Within DFT (PBEsol), a neutral missing O atom in Hf2CO (R-3m) (28-atom cell, from the pure elements) (remark: doubtful) is found to have a formation energy of 4.51 eV. Within DFT-LDA, the (001) surface of NaMgF3 (sodium magnesium fluoride) (Pnma) (8.0 Å film) is found to have an ionization energy of 8.33 eV. Within DFT (PBE), MgZnSi2O6 (R3) is found to have an elastic constant C13 of 71.22 GPa, an elastic constant C33 of 301.9 GPa, an elastic constant C44 of 57.93 GPa and a Poisson's ratio (Hill average) of 0.281. A neutral S-on-Mo antisite in a sheet of MoS2 (36-atom cell) was studied in DFT (PBE), where its ionization energy equals 5.54 eV. AlGa7P7Sb (Cm) was studied in SevenNet-0 (machine-learned potential), where its longitudinal speed of sound in a polycrystal equals 5.182 km/s, its transverse speed of sound in a polycrystal equals 2.679 km/s and its elastic Debye temperature equals 320.0 K. B replacing Al (site 4 of 5) in InAl5N6 (Cm) (1 in 10) was studied in PET-OMat-S (machine-learned potential), where its substitution energy equals 3.00 eV. TaSiAs(100) surface (P4/nmm) (8.7 Å film) was studied in DFT-LDA, where its density of states within about 0.2 eV of the Fermi level equals 0.476 states/eV per atom. Within PBE+D3(BJ), Sb replacing Mo in NbMoS2Se2 (P-6m2) (1 in 4) is found to have a lattice constant a of 3.366 Å, a lattice constant c of 12.09 Å, a mean distance from the doped site to its 6 nearest neighbours of 2.691 Å and a change in volume per atom of 3.769 %. Within PET-OMAD-S (machine-learned potential), the (100) surface of Na2LiCo3O6 (C2/m) (12.6 Å film) is found to have a surface energy of 0.85 J/m². In3Al2As4Sb (Cm) was studied in optB88-vdW (remark: doubtful: it includes the strain energy of another functional's geometry), where its formation energy equals -0.28 eV per atom. Cs2PtClF5 (I4mm) was studied in DFT-LDA, where its hole mass (harmonic mean over directions) equals 2.324 m_e. LaThRu6B4 (P6/mmm) was studied in PET-MAD-S 1.6 (machine-learned potential), where its volume equals 13.6 Å³ per atom. Within HSE06@PBE, the (11-20) surface of Ca2NCl (calcium nitride chloride) (P-3m1) (5.4 Å film) is found to have an ionization energy of 3.29 eV. Within MACE-MPA-0 (machine-learned potential), BaLa2ZrO6(001) surface (P21/c) (6.0 Å film) is found to have a surface energy of 0.71 J/m². S replacing Cl in hexagonal lanthanum chloride (1 in 18) was studied in DFT (PBEsol), where its net spin moment of the cell equals 1 μB and its largest spin moment on one atom equals 0.845 μB. Within DFT-LDA, PdAu (Pm-3m) (remark: doubtful: it includes the strain energy of another functional's geometry) is found to have a formation energy of 0.01 eV per atom. Within DFT (PBEsol), a neutral missing O atom (site 1 of 4) in BaSrTi2O6 (BST50) (Pm) (30-atom cell, from the pure elements) is found to have a formation energy of 5.34 eV. A two-dimensional crystal of CdHfCl6 (R3) (2 layers) was studied in DFT-LDA (remark: doubtful: the reference from which the result counts may be unsound), where its electron affinity equals 4.64 eV. Within DFT (PBEsol), Ga3BNP3 (Amm2) is found to have a lattice constant a of 3.484 Å, a lattice constant b of 7.087 Å, a lattice constant c of 10.05 Å, a density of 4.374 g/cm³, a mean distance to the nearest neighbour of 1.983 Å and a mean distance from Ga to its nearest neighbour of 1.990 Å. Within DFT (PBEsol), Hf3CoRu2B3 (Amm2) is found to have a mean distance from Co to its 12 nearest neighbours of 2.570 Å. Within PBE+D3(BJ), HfZr2TaS8 (P2) (remark: doubtful) is found to have a density of states within about 0.4 eV of the Fermi level of 0.282 states/eV per atom. A neutral Si-on-N antisite (site 4 of 4) in alpha-silicon nitride (P31c) (28-atom cell, Si-rich) was studied in MACE-MPA-0 (machine-learned potential), where its formation energy equals 4.20 eV. Within r2SCAN+D3(BJ), chalcopyrite BeSnP2 is found to have a calculated smallest direct gap of 1.353 eV. The (110) surface of NaYAgIn (P4mm) (5.1 Å film) was studied in r2SCAN meta-GGA (remark: doubtful: it includes the strain energy of another functional's geometry), where its surface energy equals 0.61 J/m². The (001) surface of galena (lead sulfide) (Fm-3m) (5.9 Å film) was studied in DFT (PBEsol), where its electron affinity equals 2.92 eV. Experiment gives PbS (Fm-3m) an electron affinity of 4.6 eV (300 K). The (001) surface of CrB (Cmcm) (5.8 Å film) was studied in r2SCAN meta-GGA, where its density of states within about 0.2 eV of the Fermi level equals 0.540 states/eV per atom, its spin polarisation near the Fermi level equals 19.49 % and its largest spin moment on one atom equals 1.808 μB. Within PET-OMAD-S (machine-learned potential), wurtzite gallium nitride(10-10) surface (P63mc) (8.3 Å film) is found to have a surface energy of 1.69 J/m². Within MS2, Sc3InAlN5(110) surface (I4mm) (4.5 Å film) (remark: doubtful: it includes the strain energy of another functional's geometry) is found to have a surface energy of 1.14 J/m². Within PBE+D3(BJ), In6Te5S (Cm) is found to have a mean distance from Te to its 3 nearest neighbours of 2.901 Å. Within GFN1-xTB (tight binding), a neutral W-on-S antisite (next to 1 Mo and 2 W) in TaWMo2S8 (Pmm2) (24-atom cell) (remark: doubtful: it relaxed to a cell whose proportions differ from the given one's by over 8%) is found to have a density of states within about 0.4 eV of the Fermi level of 0.280 states/eV per atom. Cs2O6BrCl(010) surface (Cm) (6.4 Å film) was studied in DFT (PBEsol), where its surface energy equals 0.15 J/m². Within DFT (PBEsol), Ga replacing Al (site 1 of 2) in Li9Al4 (P-1) (1 in 8) is found to have a substitution energy of -0.45 eV.